Calculated properties

LDA predicts that Mg-Ge co-doped wurtzite AlN with 16.7% Mg and 16.7% Ge on the cation sites (stress-free, one quasi-random Al32Mg8Ge8N48 cell) has a static relative permittivity ε<sub>r</sub> normal to c at constant strain of 8.59 and a static dielectric constant parallel to c at constant strain, ε<sub>∥</sub>^S of 9.87. r2SCAN gives an In atom (neighbours O at 2.04, 2.13, 2.18, 2.29 and 2.34 Å; H at 1.97 Å; nearest metal Ga at 3.04 Å; 1.97 Å from the defect) at an O vacancy holding one H (charge 0; as H on metal; the missing O was bonded to 2 In and 1 Zn; nearest metals Zn at 1.7 Å, In at 2.3 Å, In at 2.4 Å, Ga at 3.2 Å and Ga at 3.7 Å) in amorphous InGaZnO4 of low density (4.75 g/cm³) (remark: a learned potential made the glass; this form is never the stable one in HSE06) a s-orbital spin population in the atom's PAW sphere of 0.010 electrons, an on-site p spin magnetisation within the PAW radius of 0.011 electrons and a d-orbital spin population in the atom's PAW sphere of 0.006 electrons. r2SCAN with HSE06 band edges gives Se at the O position in bixbyite indium oxide (remark: the host's gap may be too narrow) a transition level ε(2+/0) measured from the VBM of 1.65 eV and a transition level ε(2+/0) measured down from the CBM of 0.95 eV. rev-vdW-DF2 predicts that CHCCHCCHCHO adsorbed on Ru(0001) has a d<sub>min</sub>(C–Ru), adsorbate C to surface Ru of 2.04 Å, a d<sub>min</sub>(H–Ru), adsorbate H to surface Ru of 1.87 Å, a d<sub>min</sub>(O–Ru), adsorbate O to surface Ru of 2.10 Å, a longest C-C bond length in the adsorbate of 1.45 Å, a C-H bond length of the adsorbed species of 1.20 Å and a C-O bond length of the adsorbed species of 1.31 Å.